First-principles data

Q: What does LAK on r2SCAN geometries give for an O atom (bonded to 2 In and 1 Ga; to 2 In and 2 Ga without the defect; 3.27 Å from the defect) at an O vacancy (charge +2; the missing O was bonded to 1 Ga and 3 Zn; nearest metals Zn at 2.1 Å, Zn at 2.6 Å, Zn at 2.7 Å, Ga at 2.9 Å and In at 3.5 Å) in non-crystalline InGaZnO4 (remark: such values missed their lab check; a learned potential made the glass)?
A: The ¹⁷O C_Q is 4.15 MHz.